| Compound | Space group | Case | Theory | Remark | Result |
|---|---|---|---|---|---|
| amorphous HfF4 | - | reaction Hf(acac)2* + 2 F* → Hf vacancy + HfF2(acac)2(g) at a top Hf atom (originally bonded to 6 F), 1.39 nm² cell | RPBE//r2SCAN+rVV10 | not checked against measurements; a state may be metastable; one site of one small amorphous model | desorption energy (E_des) of the etch product -0.21 eV |
| free-standing (111) slab of monoclinic (P21/c) HfO2 with 5 cation layers | - | with 1 HF taken up on each face per 49 Å² cell | PBEsol on r2SCAN+rVV10 geometries | not checked against measurements | γ_surf (mean of both faces, relative to the crystal and free HF at 0 K) 0.7 J/m²; relative energy (references: bulk monoclinic P21/c and free HF, 0 K) 207.4 meV per cation; ΔE_ads per HF vs. the bare slab (exothermic if negative) -2.176 eV |
| CoGa3 | P42/mnm | r2SCAN structure | HSE06 | - | a-axis ρ₀λ figure of merit in the constant-mean-free-path approximation 36.7 ×10⁻¹⁶ Ω m²; (ρ₀λ)_c, constant mean free path 35.3 ×10⁻¹⁶ Ω m²; ρλ (constant λ, from direction-averaged σ) 36.2 ×10⁻¹⁶ Ω m² |
| clean TiN(100) | - | reaction Ru(dmbd)(CO)3 → Ru(dmbd)(CO)2* + CO* (Ru(dmbd)(CO)3 = tricarbonyl(2,3-dimethylbutadiene)ruthenium) at a full inhibitor layer of acetylacetone (enol) (bound by Hacac → C5H7O2* + ½ H2; 3.4 per nm²), less one molecule per cell,, 1.78 nm² cell | optB88-vdW//r2SCAN+rVV10 | not checked against measurements | ΔE‡ relative to the separated reactants 0.63 eV; shift of the transition-state energy by the inhibitor, inhibited less uninhibited surface, each at its best site 1.48 eV; energy change of reaction from isolated reactants to adsorbed products -0.41 eV |
| amorphous InGaZnO_x (In/Ga/Zn molar ratio 1/3/6) | - | Ga atom (with a share of the trapped electrons; neighbours O at 1.84, 1.90 and 1.90 Å; nearest metal Ga at 2.34 Å; 2.94 Å from the defect) at interstitial H (charge -1; as a hydroxyl; nearest metals Ga at 2.4 Å, Zn at 2.5 Å, Zn at 2.6 Å, Zn at 2.7 Å and Ga at 2.9 Å) | LAK on r2SCAN geometries | such values missed their lab check; a learned potential made the glass; metals trap two of the electrons, and in HSE06 such forms are almost never as stable as charge +1; includes a lasting rearrangement of the glass | ⁷¹Ga quadrupole coupling constant (C_Q) -26.0 MHz; EFG asymmetry parameter η 0.36 |
| clean NiSi(010) (Pnma setting, b the shortest axis) | - | O atom (bonded to Mo, and to Si of the surface; one of 2 alike) of intact adsorbed MoO2Cl2, coverage 0.89 per nm² | PBEsol ΔSCF on r2SCAN+rVV10 geometries | not checked against measurements; the thin slab distorts; the surface is metastable, as it has a lower form | O 1s CLS vs. Mo-bonded O in gas-phase MoO2Cl2 (WF of the adsorbate-free surface added) -3.49 eV |
| gas-phase reaction PMe2I → PMe2 + I | - | - | ωB97M(2)//PBE0-D3(BJ) | - | bond-breaking enthalpy at 298 K 231.2 kJ mol⁻¹ |
| amorphous Al2O3 with 7.2 OH groups/nm² | - | surface O atom (bonded to H and 2 Al; donating an H bond to O; 1.3 Å below the surface's top heavy atom) | PBEsol ΔSCF on r2SCAN+rVV10 geometries | one small patch, and a learned potential made the glass; the surface is metastable, as it has a lower form | E_B(O 1s) (E_vac = 0, calibrated to one experimental line) 537.29 eV; ΔBE(O 1s) vs. the substrate peak 1.25 eV |
| adatom of W on free-standing monolayer WS2 (2H) under 2% biaxial compression | - | - | r2SCAN+rVV10 | the same atoms are lower as another defect; not checked against measurements | binding energy of the free neutral atom to the sheet (positive if bound) 1.35 eV |
| gaseous TaOF | - | name: fluorooxotantalum | ωB97M-V//ωB97X-D3(BJ) | spin-contaminated | ground state multiplicity M 1 |
| Co monomer on Ru(0001) with a quarter of the first-layer atoms replaced by Ta | - | - | r2SCAN+rVV10 | the added element's arrangement is assumed | distance to the closest Ru atom at the transition state for the easiest surface hop 2.31 Å; height above the topmost atom of the clean surface at the saddle point of the lowest-barrier hop 1.90 Å; net Bader charge at the saddle point of the lowest-energy hopping path 0.06 e; magnitude of the adatom's Hirshfeld magnetic moment (spin only) at the easiest hop's transition state 2.09 Bohr magnetons |
| the gas-phase reaction RuO4 → RuO3 + O | - | - | a collision-limit estimate on PBE0-D3(BJ) | not checked against measurements | log10 of an upper bound on the high-pressure rate constant in s⁻¹ at 200 °C -22.7; log10 of an upper bound on the high-pressure rate constant in s⁻¹ at 300 °C -15.6; log10 of an upper bound on the high-pressure rate constant in s⁻¹ at 400 °C -10.6 |
| isolated neutral Mo–Os atom pair | - | lowest electronic state found, classical scattering by the repulsive part of the potential, by centre-of-mass energy | scalar-relativistic LDA | not checked against measurements | transport cross section at 100 eV 4.67 Å²; transport cross section at 300 eV 3.23 Å²; transport cross section at 1000 eV 1.94 Å²; transport cross section at 3000 eV 1.09 Å² |
| BuPO3H2 adsorbed on amorphous SiO2 with 4.1 F per nm² | - | coverage 0.69 per nm², intact | r2SCAN+rVV10 | one small patch, and a learned potential made the glass; the surface is metastable, as it has a lower form | shortest O_ads–Si_surf bond distance 1.74 Å; min. d(H···F), H-bond with the adsorbed molecule's O-H as the donor 1.72 Å; maximum adsorption-induced P–O bond length change 0.055 Å; maximum adsorption-induced O–H bond length change 0.033 Å; maximum adsorption-induced P–C bond length change -0.011 Å |
| amorphous InGaZnO4 | - | O atom (bonded to 2 In, 1 Ga and 1 Zn at 2.03 to 2.24 Å), defect-free, quenched sample 6 | HSE06 on r2SCAN geometries | such values missed their lab check; a learned potential made the glass | ¹⁷O quadrupolar coupling constant C_Q 4.41 MHz |
| amorphous InGaZnO_x (In/Ga/Zn molar ratio 4/1/1) | - | In atom (with a share of the trapped electrons; neighbours O at 2.10, 2.16, 2.23 and 2.34 Å; nearest metal In at 2.74 Å; 4.59 Å from the defect) at interstitial H (charge -1; as a hydroxyl; nearest metals Ga at 2.5 Å, In at 2.6 Å, In at 2.7 Å, Ga at 2.8 Å and In at 3.1 Å) | LAK on r2SCAN geometries | such values missed their lab check, which had only other elements; a learned potential made the glass; metals trap two of the electrons, and in HSE06 such forms are almost never as stable as charge +1; includes a lasting rearrangement of the glass; the sign means little, as η is near 1 | C_Q(¹¹⁵In) -272 MHz; EFG asymmetry parameter η 0.97 |
| ordered Hf0.5Zr0.5O2 | No. 65 | N_O center, on the 4g site with 1 Hf + 2 Zr neighbours at a mean 2.10 Å | HSE06 | a further charge may be stable; not checked against measurements | highest stable charge q 5 e; lowest stable charge state -1 e |
| the reaction CH3CC* → CH2CC* + H* on Cu(111) | - | - | optB88-vdW//rev-vdW-DF2 | the same calculation in rev-vdW-DF2 missed its lab check | barrier height from the adsorbed reactant to the transition state 1.50 eV |
| (111)-oriented silicon passivated with one hydrogen atom on each topmost atom | - | ordered monolayer of the alkene C20H40 (Si-H* + R-CH=CH2 → Si-CH2CH2R*, R = octadecyl), 5.21 molecules per nm², 2 per cell | rev-vdW-DF2 | this kind of calculation missed its lab check; such tilts were far too large | average angle between the molecular tails and the surface normal 39.5 ° |
| (001)-oriented ferroelectric BaTiO3 film (P4mm) sandwiched between short-circuited iridium-terminated IrAl(001) electrodes | - | 17 cation planes thick, ending in BaO, CsCl-type IrAl strained to fit the film, abrupt single-domain model, planes counted from the interface that the polarization points away from | r2SCAN+rVV10 | not checked against measurements; the electrode is strained by up to 6.2% | layer-resolved density of states at E_F for cation layer 13 3.5e-06 per eV per cation; layer-resolved density of states at E_F for cation layer 14 0.00078 per eV per cation; layer-resolved density of states at E_F for cation layer 15 0.00020 per eV per cation; layer-resolved density of states at E_F for cation layer 16 0.014 per eV per cation; layer-resolved density of states at E_F for cation layer 17 0.019 per eV per cation |
| hydroxylated (-111) surface of monoclinic ZrO2 with 4.5 bridging OH groups per nm² | - | band of the rock of CH3 bonded to Si (the highest in wavenumber of 3 such; 3 modes per cell) at the reacting site after the step O-H* + SiMe3(NMe2) → O-SiMe3* + HNMe2, 1.3 nm² cell | r2SCAN+rVV10 | not checked against measurements; the product may have lower forms | per-cell infrared absorption intensity for light polarized normal to the surface 1.5 km/mol |
| single Rh adatom on clean InAs(110) | - | - | transition-state theory on PBEsol with r2SCAN+rVV10's prefactor | the same calculation in r2SCAN+rVV10 missed its lab check on barriers; the adatom is metastable, as it's lower once it enters or rearranges the surface; it lies within the top layers, so is no ordinary adatom | adatom hop rate per path along the easy diffusion direction at 25 °C 8.2 s⁻¹; adatom hop rate per path along the easy diffusion direction at 100 °C 1600 s⁻¹; adatom hop rate per path along the easy diffusion direction at 250 °C 630000 s⁻¹; adatom hop rate per path along the easy diffusion direction at 400 °C 1.8e+07 s⁻¹ |
| a single Al adatom at an A step (with a square microfacet), with Si in every second site of its edge, of Al(111) | - | - | transition-state theory on PBEsol with r2SCAN+rVV10's prefactor | the same calculation in r2SCAN+rVV10 missed its lab check on barriers; the adatom is metastable, as it's lower once it enters or rearranges the surface; the added element's arrangement is assumed; only a scale, as the barrier is under 3 kT | adatom jump rate per path on the terrace at 25 °C 4.4e+11 s⁻¹; adatom jump rate per path on the terrace at 100 °C 6.5e+11 s⁻¹; adatom jump rate per path on the terrace at 250 °C 1e+12 s⁻¹; adatom jump rate per path on the terrace at 400 °C 1.3e+12 s⁻¹ |
| gaseous PH(OMe)⁻ | - | singlet, anion of: hydrido(methoxo)phosphorus | ωB97X-D3(BJ) | - | central atom–ligand distance d(P–H) 1.442 Å; interatomic distance d(P-O) 1.734 Å; θ_H-P-O 96 ° |